When a free-standing 1.76 nm thick (111) film of Rh in Fm-3m (8 atomic layers, with 8 O atoms/nm² adsorbed in an ordered layer on the top face, 300 K, current along [1-21]) is calculated with r2SCAN (remark: not checked against measurements; magnetic here, unlike the bulk, perhaps spuriously; functionals differ widely on its moments), the width-normalized ballistic conductance at ΔE_F = -0.2 eV is 36.8 G₀/nm, the width-normalized ballistic conductance at ΔE_F = -0.1 eV is 36.2 G₀/nm, the width-normalized ballistic conductance at ΔE_F = +0.1 eV is 34.9 G₀/nm and the width-normalized ballistic conductance at ΔE_F = +0.2 eV is 34.4 G₀/nm.
We ran r2SCAN on an unsupported 4.03-nm-thick nanosheet with (111) faces, made of Ag in Fm-3m (17 atomic layers thick, [1-21] transport direction, T = 300 K) (remark: not checked against measurements) and found that its width-normalized ballistic conductance at ΔE_F = -0.2 eV is 42.9 G₀/nm, its width-normalized ballistic conductance at ΔE_F = -0.1 eV is 43.2 G₀/nm, its width-normalized ballistic conductance at ΔE_F = +0.1 eV is 43.8 G₀/nm and its width-normalized ballistic conductance at ΔE_F = +0.2 eV is 44.1 G₀/nm.
We ran PBEsol on rescaled r2SCAN geometries on an unsupported 2.37-nm-thick nanosheet with (100) faces, made of Mo in Im-3m (15 atomic layers thick, [011] transport direction, T = 300 K) (remark: not checked against measurements) and found that its G_ball/W is 25.7 G₀/nm, its area-normalized ballistic conductance is 0.848 ×10¹⁵ S/m², its ratio of ballistic conductance per cross-sectional area to that of the bulk is 0.687 and its conductivity relative to bulk at the same constant relaxation time is 0.420.
We ran PBEsol on rescaled r2SCAN geometries on an unsupported 2.35-nm-thick nanosheet with (110) faces, made of Nb in Im-3m (10 atomic layers thick, [1-1-1] transport direction, T = 300 K) (remark: not checked against measurements) and found that its width-normalized ballistic conductance at ΔE_F = -0.2 eV is 48.4 G₀/nm, its width-normalized ballistic conductance at ΔE_F = -0.1 eV is 46.3 G₀/nm, its width-normalized ballistic conductance at ΔE_F = +0.1 eV is 42.6 G₀/nm and its width-normalized ballistic conductance at ΔE_F = +0.2 eV is 39.8 G₀/nm.
When an unsupported 1.4-nm-thick nanosheet with (110) faces, made of Ta in Im-3m (6 atomic layers thick, [1-1-1] transport direction, T = 300 K) is calculated with RPBE on rescaled r2SCAN geometries (remark: not checked against measurements), the G_ball/W is 23.9 G₀/nm, the area-normalized ballistic conductance is 1.31 ×10¹⁵ S/m², the ratio of ballistic conductance per cross-sectional area to that of the bulk is 0.772 and the conductivity relative to bulk at the same constant relaxation time is 0.605.
We ran PBEsol on an unsupported 1.21-nm-thick nanosheet with (100) faces, made of Co in Fm-3m (7 atomic layers thick, [001] transport direction, T = 300 K) (remark: not checked against measurements) and found that its width-normalized ballistic conductance at ΔE_F = -0.2 eV is 23.9 G₀/nm, its width-normalized ballistic conductance at ΔE_F = -0.1 eV is 23.5 G₀/nm, its width-normalized ballistic conductance at ΔE_F = +0.1 eV is 22.5 G₀/nm and its width-normalized ballistic conductance at ΔE_F = +0.2 eV is 24.4 G₀/nm.
When a free-standing 0.42 nm thick (0001) film of VSi2 in P6222 (2 atomic layers, 300 K, current along [10-10]) is calculated with PBEsol on rescaled r2SCAN geometries (remark: not checked against measurements), the G_ball/W is 2.17 G₀/nm, the area-normalized ballistic conductance is 0.399 ×10¹⁵ S/m², the ratio of ballistic conductance per cross-sectional area to that of the bulk is 0.941, the conductivity relative to bulk at the same constant relaxation time is 1.36 and the proportion of the ballistic conductance G_bal in the spin channel with the higher transmission is 50 %.
We ran PBEsol on an unsupported 0.71-nm-thick nanosheet with (100) faces, made of AlCo in Pm-3m (5 atomic planes, both outermost planes Al, [011] transport at 300 K) (remark: not checked against measurements) and found that its G_ball/W is 7.37 G₀/nm, its area-normalized ballistic conductance is 0.809 ×10¹⁵ S/m², its ratio of ballistic conductance per cross-sectional area to that of the bulk is 1.86, its conductivity relative to bulk at the same constant relaxation time is 1.70 and its majority-spin ballistic conductance fraction G_maj/(G_maj + G_min) is 75 %.
We ran r2SCAN on a free-standing 0.69 nm thick (111) film of Al in Fm-3m (3 atomic layers, with 7.3 Cl atoms/nm² adsorbed in an ordered layer on the top face, 300 K, current along [1-21]) (remark: not checked against measurements; partly reconstructed from the ideal cut; the adsorbed atoms are so close that they probably repel and overlap) and found that its G_ball/W is 13.2 G₀/nm, its area-normalized ballistic conductance is 1.48 ×10¹⁵ S/m², its ratio of ballistic conductance per cross-sectional area to that of the bulk is 1.04, its conductivity relative to bulk at the same constant relaxation time is 0.898 and its ballistic conductance normalised by that of the bare film for the same transport direction is 1.20.
When an unsupported 1.17-nm-thick nanosheet with (110) faces, made of Au in Fm-3m (8 atomic layers thick, [001] transport direction, T = 300 K) is calculated with RPBE on rescaled r2SCAN geometries (remark: not checked against measurements), the width-normalized ballistic conductance at ΔE_F = -0.2 eV is 10.9 G₀/nm, the width-normalized ballistic conductance at ΔE_F = -0.1 eV is 10.9 G₀/nm, the width-normalized ballistic conductance at ΔE_F = +0.1 eV is 10.7 G₀/nm and the width-normalized ballistic conductance at ΔE_F = +0.2 eV is 10.9 G₀/nm.
We ran r2SCAN on a free-standing 2.95 nm thick (110) film of RuAl in Pm-3m (14 atomic layers, with 7.9 H atoms/nm² adsorbed in an ordered layer on the top face, 300 K, current along [1-10]) (remark: not checked against measurements; a slightly lower magnetic state may exist) and found that its G_ball/W is 32.7 G₀/nm, its area-normalized ballistic conductance is 0.859 ×10¹⁵ S/m², its ratio of ballistic conductance per cross-sectional area to that of the bulk is 0.631 and its conductivity relative to bulk at the same constant relaxation time is 0.534.
When a free-standing 0.41 nm thick (111) film of Cu in Fm-3m (2 atomic layers, 300 K, current along [1-21]) is calculated with RPBE on rescaled r2SCAN geometries (remark: not checked against measurements), the width-normalized ballistic conductance at ΔE_F = -0.2 eV is 5.67 G₀/nm, the width-normalized ballistic conductance at ΔE_F = -0.1 eV is 6.18 G₀/nm, the width-normalized ballistic conductance at ΔE_F = +0.1 eV is 6.41 G₀/nm and the width-normalized ballistic conductance at ΔE_F = +0.2 eV is 6.48 G₀/nm.
When an unsupported 0.83-nm-thick nanosheet with (100) faces, made of IrSi in Pnma ([010] transport at 300 K, 9 atomic layers, two Si-terminated surfaces with an as-cut outer Si–Ir interlayer distance of 1.00 Å) is calculated with r2SCAN (remark: not checked against measurements), the width-normalized ballistic conductance at ΔE_F = -0.2 eV is 7.42 G₀/nm, the width-normalized ballistic conductance at ΔE_F = -0.1 eV is 6.72 G₀/nm, the width-normalized ballistic conductance at ΔE_F = +0.1 eV is 5.98 G₀/nm and the width-normalized ballistic conductance at ΔE_F = +0.2 eV is 5.71 G₀/nm.
We ran PBEsol on rescaled r2SCAN geometries on an unsupported 1.72-nm-thick nanosheet with (100) faces, made of TaAs in I4_1md (10 atomic layers thick, [001] transport direction, T = 300 K) (remark: not checked against measurements) and found that its width-normalized ballistic conductance at ΔE_F = -0.2 eV is 2.71 G₀/nm, its width-normalized ballistic conductance at ΔE_F = -0.1 eV is 2.38 G₀/nm, its width-normalized ballistic conductance at ΔE_F = +0.1 eV is 2.21 G₀/nm and its width-normalized ballistic conductance at ΔE_F = +0.2 eV is 3.70 G₀/nm.
We ran PBEsol on rescaled r2SCAN geometries on an unsupported 1.07-nm-thick nanosheet with (001) faces, made of TiAl3 in I4/mmm (D022 structure, 5 atomic layers, both faces Al-terminated, 300 K, current along [010]) (remark: not checked against measurements) and found that its G_ball/W is 5.77 G₀/nm, its area-normalized ballistic conductance is 0.418 ×10¹⁵ S/m², its ratio of ballistic conductance per cross-sectional area to that of the bulk is 0.761 and its conductivity relative to bulk at the same constant relaxation time is 0.558.
When an unsupported 4.07-nm-thick nanosheet with (111) faces, made of Pt in Fm-3m (18 atomic layers thick, [10-1] transport direction, T = 300 K) is calculated with PBEsol + non-self-consistent spin-orbit coupling (remark: not checked against measurements), the width-normalized ballistic conductance at ΔE_F = -0.2 eV is 87.5 G₀/nm, the width-normalized ballistic conductance at ΔE_F = -0.1 eV is 89.5 G₀/nm, the width-normalized ballistic conductance at ΔE_F = +0.1 eV is 71.4 G₀/nm and the width-normalized ballistic conductance at ΔE_F = +0.2 eV is 64.1 G₀/nm.
We ran PBEsol on rescaled r2SCAN geometries on an unsupported 1.05-nm-thick nanosheet with (100) faces, made of AlIr in Pm-3m (7 atomic planes, both outermost planes Al, [011] transport at 300 K) (remark: not checked against measurements) and found that its width-normalized ballistic conductance at ΔE_F = -0.2 eV is 6.20 G₀/nm, its width-normalized ballistic conductance at ΔE_F = -0.1 eV is 6.63 G₀/nm, its width-normalized ballistic conductance at ΔE_F = +0.1 eV is 7.98 G₀/nm and its width-normalized ballistic conductance at ΔE_F = +0.2 eV is 9.53 G₀/nm.
When an unsupported 3.07-nm-thick nanosheet with (111) faces, made of ScAl3 in Pm-3m (13 atomic layers thick, [1-21] transport direction, T = 300 K) is calculated with PBEsol on rescaled r2SCAN geometries (remark: not checked against measurements), the G_ball/W is 14.6 G₀/nm, the area-normalized ballistic conductance is 0.369 ×10¹⁵ S/m², the ratio of ballistic conductance per cross-sectional area to that of the bulk is 0.652 and the conductivity relative to bulk at the same constant relaxation time is 0.459.
When a free-standing 1.16 nm thick (100) film of Ir in Fm-3m (6 atomic layers, with 6.7 Cl atoms/nm² adsorbed in an ordered layer on the top face, 300 K, current along [011]) is calculated with r2SCAN (remark: not checked against measurements), the G_ball/W is 17.1 G₀/nm, the area-normalized ballistic conductance is 1.15 ×10¹⁵ S/m², the ratio of ballistic conductance per cross-sectional area to that of the bulk is 0.571, the conductivity relative to bulk at the same constant relaxation time is 0.396 and the ballistic conductance normalised by that of the bare film for the same transport direction is 0.676.
We ran PBEsol on rescaled r2SCAN geometries on an unsupported 0.68-nm-thick nanosheet with (110) faces, made of WSi2 in I4/mmm (3 atomic layers thick, [1-10] transport direction, T = 300 K) (remark: not checked against measurements) and found that its width-normalized ballistic conductance at ΔE_F = -0.2 eV is 8.40 G₀/nm, its width-normalized ballistic conductance at ΔE_F = -0.1 eV is 8.17 G₀/nm, its width-normalized ballistic conductance at ΔE_F = +0.1 eV is 5.17 G₀/nm and its width-normalized ballistic conductance at ΔE_F = +0.2 eV is 4.33 G₀/nm.
We ran r2SCAN on an unsupported 0.67-nm-thick nanosheet with (010) faces, made of NiSi in Pnma (4 atomic layers thick, top surface covered by an ordered hydrogen overlayer at 3.5 atoms nm⁻², T = 300 K, current ∥ [001]) (remark: not checked against measurements) and found that its G_ball/W is 2.98 G₀/nm, its area-normalized ballistic conductance is 0.346 ×10¹⁵ S/m², its ratio of ballistic conductance per cross-sectional area to that of the bulk is 0.689, its conductivity relative to bulk at the same constant relaxation time is 0.373 and its ballistic conductance normalised by that of the bare film for the same transport direction is 0.708.
We ran r2SCAN on an unsupported 0.44-nm-thick nanosheet with (100) faces, made of CoSi2 in Fm-3m (3 atomic planes, both outermost planes Si, [001] transport at 300 K) (remark: not checked against measurements) and found that its width-normalized ballistic conductance at ΔE_F = -0.2 eV is 7.81 G₀/nm, its width-normalized ballistic conductance at ΔE_F = -0.1 eV is 7.59 G₀/nm, its width-normalized ballistic conductance at ΔE_F = +0.1 eV is 8.15 G₀/nm and its width-normalized ballistic conductance at ΔE_F = +0.2 eV is 8.10 G₀/nm.
When an unsupported 4.97-nm-thick nanosheet with (0001) faces, made of WC in P-6m2 (35 atomic planes, both outermost planes W, [11-20] transport at 300 K) is calculated with PBEsol on rescaled r2SCAN geometries (remark: not checked against measurements), the G_ball/W is 20.8 G₀/nm, the area-normalized ballistic conductance is 0.326 ×10¹⁵ S/m², the ratio of ballistic conductance per cross-sectional area to that of the bulk is 1.07 and the conductivity relative to bulk at the same constant relaxation time is 1.08.
When an unsupported 1.12-nm-thick nanosheet with (100) faces, made of PtSi in Pnma ([010] transport at 300 K, 16 atomic layers, two Si-terminated surfaces with an as-cut outer Si–Pt interlayer distance of 0.96 Å) is calculated with PBEsol on rescaled r2SCAN geometries (remark: not checked against measurements), the width-normalized ballistic conductance at ΔE_F = -0.2 eV is 6.60 G₀/nm, the width-normalized ballistic conductance at ΔE_F = -0.1 eV is 6.28 G₀/nm, the width-normalized ballistic conductance at ΔE_F = +0.1 eV is 6.12 G₀/nm and the width-normalized ballistic conductance at ΔE_F = +0.2 eV is 5.77 G₀/nm.
When an unsupported 1.75-nm-thick nanosheet with (0001) faces, made of MoP in P-6m2 (11 atomic layers, Mo-terminated on both sides, ordered H adlayer of 5.5 atoms/nm² on the top surface, T = 300 K, transport along [11-20]) is calculated with PBEsol on rescaled r2SCAN geometries (remark: not checked against measurements), the G_ball/W is 12.6 G₀/nm, the area-normalized ballistic conductance is 0.563 ×10¹⁵ S/m², the ratio of ballistic conductance per cross-sectional area to that of the bulk is 0.896, the conductivity relative to bulk at the same constant relaxation time is 0.512 and the ballistic conductance normalised by that of the bare film for the same transport direction is 0.902.
We ran RPBE on rescaled r2SCAN geometries on a free-standing 0.69 nm thick (100) film of NbAs in I41md (4 atomic layers, with 2.4 H atoms/nm² adsorbed in an ordered layer on the top face, 300 K, current along [001]) (remark: not checked against measurements; a slightly lower magnetic state may exist) and found that its G_ball/W is 2.20 G₀/nm, its area-normalized ballistic conductance is 0.244 ×10¹⁵ S/m², its ratio of ballistic conductance per cross-sectional area to that of the bulk is 11.0 and its conductivity relative to bulk at the same constant relaxation time is 10.8.
We ran RPBE on rescaled r2SCAN geometries on a free-standing 0.51 nm thick (111) film of CoSi in P213 (8 atomic layers, unlike faces with the top one Co-terminated and cut 0.71 Å above the next Si layer, 300 K, current along [1-21]) (remark: not checked against measurements; a lower magnetic state may have been missed; functionals differ widely on its moments) and found that its width-normalized ballistic conductance at ΔE_F = -0.2 eV is 1.78 G₀/nm, its width-normalized ballistic conductance at ΔE_F = -0.1 eV is 1.37 G₀/nm, its width-normalized ballistic conductance at ΔE_F = +0.1 eV is 2.99 G₀/nm and its width-normalized ballistic conductance at ΔE_F = +0.2 eV is 2.55 G₀/nm.
We ran PBEsol on rescaled r2SCAN geometries on an unsupported 1.17-nm-thick nanosheet with (001) faces, made of MoSi2 in I4/mmm (9-atomic-layer slab, both surfaces Si-terminated, unrelaxed spacing of 1.29 Å to the subsurface Mo layer, ordered H adlayer (9.7 atoms/nm²) on the top surface, T = 300 K, transport along [010]) (remark: not checked against measurements) and found that its G_ball/W is 5.81 G₀/nm, its area-normalized ballistic conductance is 0.384 ×10¹⁵ S/m², its ratio of ballistic conductance per cross-sectional area to that of the bulk is 3.27, its conductivity relative to bulk at the same constant relaxation time is 2.04 and its ballistic conductance normalised by that of the bare film for the same transport direction is 1.52.
When an unsupported 1.02-nm-thick nanosheet with (001) faces, made of AlTi in P4/mmm (indices of the four-atom cell, 5 atomic layers, both faces Al-terminated, 300 K, current along [1-10]) is calculated with RPBE on rescaled r2SCAN geometries (remark: not checked against measurements), the width-normalized ballistic conductance at ΔE_F = -0.2 eV is 10.9 G₀/nm, the width-normalized ballistic conductance at ΔE_F = -0.1 eV is 10.8 G₀/nm, the width-normalized ballistic conductance at ΔE_F = +0.1 eV is 5.93 G₀/nm and the width-normalized ballistic conductance at ΔE_F = +0.2 eV is 4.17 G₀/nm.
We ran PBEsol on rescaled r2SCAN geometries on a free-standing 1.08 nm thick (111) film of RhSi in P213 (16 atomic layers, unlike faces with the top one Rh-terminated and cut 0.81 Å above the next Si layer, 300 K, current along [10-1]) (remark: not checked against measurements) and found that its width-normalized ballistic conductance at ΔE_F = -0.2 eV is 2.75 G₀/nm, its width-normalized ballistic conductance at ΔE_F = -0.1 eV is 3.31 G₀/nm, its width-normalized ballistic conductance at ΔE_F = +0.1 eV is 1.83 G₀/nm and its width-normalized ballistic conductance at ΔE_F = +0.2 eV is 1.24 G₀/nm.
When an unsupported 1.9-nm-thick nanosheet with (100) faces, made of RuSi in Pm-3m (13 atomic planes, both outermost planes Si, [011] transport at 300 K) is calculated with RPBE on rescaled r2SCAN geometries (remark: not checked against measurements), the width-normalized ballistic conductance at ΔE_F = -0.2 eV is 14.3 G₀/nm, the width-normalized ballistic conductance at ΔE_F = -0.1 eV is 15.3 G₀/nm, the width-normalized ballistic conductance at ΔE_F = +0.1 eV is 14.1 G₀/nm and the width-normalized ballistic conductance at ΔE_F = +0.2 eV is 12.1 G₀/nm.
When a free-standing 0.9 nm thick (110) film of W in Im-3m (4 atomic layers, 300 K, current along [001]) is calculated with PBEsol on rescaled r2SCAN geometries (remark: not checked against measurements), the width-normalized ballistic conductance at ΔE_F = -0.2 eV is 16.5 G₀/nm, the width-normalized ballistic conductance at ΔE_F = -0.1 eV is 16.7 G₀/nm, the width-normalized ballistic conductance at ΔE_F = +0.1 eV is 17.1 G₀/nm and the width-normalized ballistic conductance at ΔE_F = +0.2 eV is 18.0 G₀/nm.